{"formula": "triclinic C₆H₁₅AgF₆N₃P", "sg": "#2", "xc": "r²SCAN+rVV10", "average net Bader charge per Ag atom [e]": 0.55, "average net Bader charge per C atom [e]": 0.18, "average net Bader charge per P atom [e]": 3.99, "average net Bader charge per N atom [e]": -1.09, "average net Bader charge per H atom [e]": 0.17, "average net Bader charge per F atom [e]": -0.83}
{"formula": "rhombohedral Bi₈Te₉", "sg": "#166", "xc": "r²SCAN+rVV10", "n(Bi 6s) per atom summed over filled states": 1.9, "band center ε_6s − EF of occupied Bi states [eV]": -11.28, "n(Bi 6p) per atom summed over filled states": 2.7, "n(Te 5s) per atom summed over filled states": 1.9, "band center ε_5s − EF of occupied Te states [eV]": -11.41, "n(Te 5p) per atom summed over filled states": 4.3}